First-principles data

We ran HSE06 hybrid DFT on C on the Si site adjacent to a Cu interstitial defect ($\mathrm{C_{Si}}$–$\mathrm{Cu_{i}}$) in α-quartz silicon(IV) oxide (P3$_{2}$21, trigonal) (charge 0, spin 1/2, about C2 symmetry, nucleus: O with 1 C at 1.28 Å and 1 Si at 1.67 Å, 2.82 Å from the atom with the most spin, mean of 2 alike) and found that its ¹⁷O principal hyperfine coupling constant (smallest in magnitude) is -5.91 MHz, its ¹⁷O principal hyperfine coupling constant (middle by magnitude) is -9.19 MHz, its ¹⁷O A-tensor eigenvalue of largest magnitude is -23.9 MHz and its core correction A$_{1c}$ to the ¹⁷O Fermi-contact hyperfine coupling is 2.44 MHz. We ran HSE06 hybrid DFT on C on the O site ($\mathrm{C_{O}}$) in monoclinic hafnium(IV) oxide (charge +1, spin 1/2, on the O site with 3 Hf at a mean 2.08 Å, about C1 symmetry, nucleus: O with 4 Hf at 2.12 to 2.24 Å, 2.68 Å from the atom with the most spin) and found that its ¹⁷O principal hyperfine coupling constant (smallest in magnitude) is -3.64 MHz, its ¹⁷O principal hyperfine coupling constant (middle by magnitude) is -3.79 MHz, its ¹⁷O A-tensor eigenvalue of largest magnitude is -9.78 MHz and its core correction A$_{1c}$ to the ¹⁷O Fermi-contact hyperfine coupling is 1.35 MHz. We ran HSE06 hybrid DFT on a vacant O site ($\mathrm{Va_{O}}$) in monoclinic gallium sesquioxide (charge +1, spin 1/2, on the O site with 3 Ga at a mean 1.91 Å, about Cs symmetry, nucleus: O with 3 Ga at 1.85 to 1.90 Å, 3.47 Å from the atom with the most spin, mean of 2 alike) (remark: this charge is never the stable one) and found that its ¹⁷O principal hyperfine coupling constant (smallest in magnitude) is -15.1 MHz, its ¹⁷O principal hyperfine coupling constant (middle by magnitude) is -15.2 MHz, its ¹⁷O A-tensor eigenvalue of largest magnitude is -21.6 MHz and its core correction A$_{1c}$ to the ¹⁷O Fermi-contact hyperfine coupling is 1.25 MHz. We ran HSE06 hybrid DFT on Li on the Zn site ($\mathrm{Li_{Zn}}$) in indium gallium zinc oxide (P2/m, monoclinic) (Ga and Zn ordered in rows, charge +1, spin 1, about C1 symmetry, nucleus: O with 1 Ga at 1.91 Å, 1 Li at 1.97 Å and 1 Zn at 2.03 Å, with the most spin, mean of 2 alike) and found that its ¹⁷O principal hyperfine coupling constant (smallest in magnitude) is 36.1 MHz, its ¹⁷O principal hyperfine coupling constant (middle by magnitude) is 36.9 MHz, its ¹⁷O A-tensor eigenvalue of largest magnitude is -150 MHz and its core correction A$_{1c}$ to the ¹⁷O Fermi-contact hyperfine coupling is 53.3 MHz. When Fe on the Al site ($\mathrm{Fe_{Al}}$) in alpha-aluminum(III) oxide (R-3c, rhombohedral) (charge -1, spin 2, about C1 symmetry, nucleus: O with 3 Al at 1.80 to 1.91 Å and 1 Fe at 2.01 Å, 2.01 Å from the atom with the most spin) is calculated with HSE06 hybrid DFT, the ¹⁷O principal hyperfine coupling constant (smallest in magnitude) is -6.48 MHz, the ¹⁷O principal hyperfine coupling constant (middle by magnitude) is -8.13 MHz, the ¹⁷O A-tensor eigenvalue of largest magnitude is -13.4 MHz and the core correction A$_{1c}$ to the ¹⁷O Fermi-contact hyperfine coupling is 1.22 MHz. When Cu on the Ti site ($\mathrm{Cu_{Ti}}$) in anatase titanium(IV) oxide (I4$_{1}$/amd, tetragonal) (charge +1, spin 2, about Cs symmetry, nucleus: O with 2 Ti at 1.92 Å and 1 Cu at 1.96 Å, 1.96 Å from the atom with the most spin) is calculated with HSE06 hybrid DFT (remark: a lower, rearranged state exists), the ¹⁷O principal hyperfine coupling constant (smallest in magnitude) is -3.76 MHz, the ¹⁷O principal hyperfine coupling constant (middle by magnitude) is -4.31 MHz, the ¹⁷O A-tensor eigenvalue of largest magnitude is -33.2 MHz and the core correction A$_{1c}$ to the ¹⁷O Fermi-contact hyperfine coupling is 8.12 MHz. We ran HSE06 hybrid DFT on Si on the Zr site ($\mathrm{Si_{Zr}}$) in monoclinic zirconium(IV) oxide (P2$_{1}$/c, monoclinic) (charge -1, spin 1/2, about C1 symmetry, nucleus: O with 3 Zr at 2.06 to 2.17 Å, 2.82 Å from the atom with the most spin) and found that its ¹⁷O principal hyperfine coupling constant (smallest in magnitude) is -23.2 MHz, its ¹⁷O principal hyperfine coupling constant (middle by magnitude) is -23.4 MHz, its ¹⁷O A-tensor eigenvalue of largest magnitude is -30.4 MHz and its core correction A$_{1c}$ to the ¹⁷O Fermi-contact hyperfine coupling is 1.24 MHz. We ran HSE06 hybrid DFT on Co on the Zn site ($\mathrm{Co_{Zn}}$) in zinc monoxide (charge 0, spin 3/2, about C3v symmetry, nucleus: O with 4 Zn at 1.97 to 1.98 Å, 3.22 Å from the atom with the most spin) and found that its ¹⁷O principal hyperfine coupling constant (smallest in magnitude) is 0.28 MHz, its ¹⁷O principal hyperfine coupling constant (middle by magnitude) is 0.28 MHz, its ¹⁷O A-tensor eigenvalue of largest magnitude is -0.80 MHz and its core correction A$_{1c}$ to the ¹⁷O Fermi-contact hyperfine coupling is 0.04 MHz. When La on the Zr site ($\mathrm{La_{Zr}}$) in ordered Hf$_{0.5}$Zr$_{0.5}$O$_{2}$ (Pc, monoclinic) (polar orthorhombic phase, Hf and Zr in alternate (001) planes, charge +1, spin 1, about C1 symmetry, nucleus: O with 1 Zr at 2.02 Å, 1 Hf at 2.13 Å, 1 O at 2.31 Å and 1 La at 2.51 Å, 2.31 Å from the atom with the most spin) is calculated with HSE06 hybrid DFT (remark: a lower, rearranged state exists; the defect's images may have set the spin's place), the ¹⁷O principal hyperfine coupling constant (smallest in magnitude) is 6.08 MHz, the ¹⁷O principal hyperfine coupling constant (middle by magnitude) is 6.73 MHz, the ¹⁷O A-tensor eigenvalue of largest magnitude is -79.2 MHz and the core correction A$_{1c}$ to the ¹⁷O Fermi-contact hyperfine coupling is 24.6 MHz.